Computed values

Calculations on cleavage through a sheet of Fe on Rh sites in the (111) plane of Rh (Fm-3m, cubic) (Fe coverage 4.0 atoms nm⁻² or 1 per 4 primitive 1×1 cells, no net cell charge, cleavage through a 2.19 Å interlayer gap) with DFT (r2SCAN) (remark: this method missed its lab check; r2SCAN probably overstates the clean faces' magnetism) yield a change in the relaxed work of separation per Fe atom (its segregation energy from the crystal to the new surface, negative if it embrittles) of 0.00 eV and a relative change in the relaxed work of separation (from the pure crystal's) of 0.0 %.